Simulation summary

Within r2SCAN meta-GGA, Be₄CdTe₅ (I4̄m2) is found to have an atomic volume of 25 Å^3/atom.

Within PET-MAD-S 1.6 (machine-learned potential), Cd₄IrAuIn₂ (P6̄m2) (remark: without LO-TO splitting) is found to have a highest optical phonon frequency at Γ of 172 cm^-1.

Within GGA-PBEsol, NbVN (P4/nmm) (remark: without LO-TO splitting) is found to have a highest optical phonon frequency at Γ of 572 cm^-1.

Within GGA-PBEsol, Pt₄MgGa₅ (Cm) (+1% uniaxial strain along [001]) is found to have a DOS within ~0.2 eV of E_F of 0.262 states/eV per atom, a strain-induced change in total energy of 0.622 meV atom⁻¹ and a uniaxial normal stress (compression negative) of 1.214 GPa.